Relaxed structures from a DFT study of one impact of a neutral 50 eV Ar atom on bare Cu(111); incident along the normal, on a line that passes 1.39 Å from Cu at the top and 1.43 Å from Cu at the top

They can include metastable forms, forms that only their symmetry keeps from distorting, and reference structures, such as a clean host or a free molecule. Many lattices were held, and may come from another functional. Learned potentials proposed many of the starting structures, and made any amorphous part.

A slab after an impact (155 Cu atoms), relaxed in r2SCAN with the first 31 atoms held:
155
Lattice="13.0813 5.035 0 -10.9011 8.8113 0 0 0 22.2" pbc="T T F"
Cu 0.727 1.259 2
Cu -1.453 2.518 2
Cu 2.907 2.518 2
Cu -3.634 3.776 2
Cu 0.727 3.776 2
Cu 5.087 3.776 2
Cu 9.448 3.776 2
Cu -5.814 5.035 2
Cu -1.454 5.035 2
Cu 2.907 5.035 2
Cu 7.267 5.035 2
Cu 11.628 5.035 2
Cu -3.634 6.294 2
Cu 0.727 6.294 2
Cu 5.087 6.294 2
Cu 9.448 6.294 2
Cu -5.814 7.552 2
Cu -1.454 7.552 2
Cu 2.907 7.552 2
Cu 7.267 7.553 2
Cu -7.994 8.811 2
Cu -3.634 8.811 2
Cu 0.727 8.811 2
Cu 5.087 8.811 2
Cu -5.814 10.07 2
Cu -1.453 10.07 2
Cu 2.907 10.07 2
Cu -3.634 11.329 2
Cu 0.727 11.329 2
Cu 5.087 11.329 2
Cu 2.907 12.587 2
Cu -0.734 1.263 4.083
Cu -2.914 2.516 4.08
Cu 1.45 2.516 4.081
Cu 5.821 2.521 4.081
Cu -0.723 3.782 4.079
Cu 3.636 3.778 4.077
Cu 7.99 3.785 4.082
Cu -2.906 5.027 4.083
Cu 1.458 5.035 4.077
Cu 5.808 5.034 4.077
Cu 10.176 5.032 4.09
Cu -5.082 6.297 4.082
Cu -0.735 6.295 4.079
Cu 3.632 6.301 4.08
Cu 7.995 6.294 4.083
Cu -7.266 7.548 4.082
Cu 1.449 7.544 4.077
Cu -2.906 7.555 4.079
Cu 5.818 7.552 4.08
Cu -9.441 8.815 4.076
Cu -5.093 8.815 4.08
Cu -0.723 8.817 4.08
Cu 3.629 8.812 4.076
Cu 7.987 8.815 4.081
Cu -7.268 10.079 4.081
Cu -2.905 10.07 4.085
Cu 1.452 10.069 4.078
Cu 5.812 10.065 4.082
Cu -0.738 11.329 4.083
Cu 3.63 11.331 4.081
Cu 1.451 12.586 4.086
Cu 2.156 1.265 6.161
Cu -0.022 2.511 6.16
Cu 4.349 2.515 6.153
Cu -2.188 3.77 6.158
Cu 2.177 3.786 6.153
Cu 6.535 3.782 6.156
Cu -4.368 5.021 6.163
Cu -0.004 5.033 6.154
Cu 4.365 5.038 6.155
Cu 8.722 5.028 6.165
Cu 13.069 5.036 6.163
Cu -6.544 6.295 6.162
Cu -2.181 6.299 6.156
Cu 2.171 6.297 6.152
Cu 6.539 6.299 6.154
Cu 10.906 6.272 6.166
Cu 4.355 7.547 6.155
Cu 8.731 7.54 6.157
Cu -8.729 7.559 6.159
Cu -4.361 7.55 6.157
Cu -0.003 7.558 6.152
Cu -6.546 8.818 6.156
Cu -2.181 8.82 6.158
Cu 2.179 8.818 6.152
Cu 6.546 8.807 6.162
Cu -4.363 10.081 6.158
Cu 0.002 10.079 6.159
Cu 4.366 10.064 6.153
Cu -2.171 11.346 6.177
Cu 2.177 11.339 6.158
Cu -0.002 12.601 6.185
Cu 0.683 1.24 8.236
Cu -1.46 2.498 8.235
Cu 2.903 2.512 8.228
Cu -3.633 3.768 8.243
Cu 0.719 3.76 8.226
Cu 5.085 3.787 8.231
Cu -1.46 5.034 8.232
Cu 2.9 5.031 8.226
Cu 7.285 5.042 8.237
Cu -3.645 6.298 8.231
Cu 0.722 6.291 8.231
Cu 5.093 6.3 8.233
Cu 9.484 6.281 8.23
Cu -5.818 7.557 8.23
Cu -1.459 7.553 8.229
Cu 2.903 7.554 8.227
Cu 7.276 7.557 8.239
Cu -8.01 8.811 8.231
Cu -3.63 8.823 8.228
Cu 0.707 8.814 8.229
Cu 5.078 8.821 8.233
Cu -5.815 10.074 8.229
Cu -1.462 10.098 8.235
Cu 2.888 10.078 8.225
Cu 5.082 11.331 8.228
Cu -3.63 11.35 8.24
Cu 0.718 11.351 8.234
Cu 2.869 12.606 8.234
Cu 9.489 3.833 8.31
Cu -5.804 5.019 8.258
Cu -0.756 1.252 10.304
Cu -2.879 2.542 10.294
Cu 1.442 2.509 10.301
Cu 5.811 2.521 10.309
Cu -0.721 3.789 10.302
Cu 3.614 3.778 10.305
Cu -2.912 5.044 10.312
Cu 1.444 5.037 10.303
Cu 5.787 5.029 10.307
Cu -5.095 6.29 10.311
Cu -0.742 6.302 10.307
Cu 3.619 6.304 10.303
Cu 7.934 6.292 10.288
Cu -7.284 7.56 10.305
Cu -2.914 7.563 10.307
Cu 1.439 7.558 10.304
Cu 5.786 7.566 10.311
Cu -9.481 8.811 10.302
Cu -5.1 8.813 10.305
Cu -0.735 8.82 10.305
Cu 3.605 8.826 10.303
Cu -7.274 10.079 10.305
Cu -2.916 10.076 10.31
Cu 1.429 10.092 10.3
Cu 5.802 10.074 10.312
Cu -0.746 11.348 10.318
Cu 3.614 11.341 10.297
Cu 1.393 12.623 10.288
Cu 7.976 3.793 10.361
Cu 8 8.785 10.407
Cu 10.122 5.085 10.489
Cu 9.176 6.719 12.188
